DFT results

HfCl4 adsorbed on a full inhibitor layer of 2,2,6,6-tetramethyl-3,5-heptanedione (enol) (bound by Hthd + OH* → C11H19O2* + H2O; 1.4 per nm²) on amorphous SiO$_{2}$ surface with an OH density of 4.1 nm⁻² (in-plane cell area 1.45 nm²) was studied in transition-state theory on optB88-vdW//r2SCAN+rVV10 (remark: not checked against measurements; one patch of a glass that a learned potential made; the reference layer relaxed to a lower form; the slab has a lower form; with estimated vibrations), where its Arrhenius activation energy of molecular desorption (250 °C) equals 1.09 eV, its log10 of the rate constant of molecular desorption in s⁻¹ (150 °C) equals 5.2, its log10 of the rate constant of molecular desorption in s⁻¹ (250 °C) equals 7.7 and its log10 of the rate constant of molecular desorption in s⁻¹ (350 °C) equals 9.4.